Q: What does DFT-LDA give for ZrRhAl5 (P4/mmm, no. 123)?
A: The V/N is 16.3 Å3/atom.